* KBa2SbO (P4/mmm, tetragonal): PBEsol+D3 (remark: doubtful: it includes the strain energy of another functional's geometry) formation energy from the elements -1.69 eV atom⁻¹
* vanadium sulfide (VS2) (P6_3mc, hexagonal): SevenNet-l3i5 (machine-learned potential) (remark: doubtful: it includes the strain energy of another functional's geometry) formation energy from the elements -0.84 eV atom⁻¹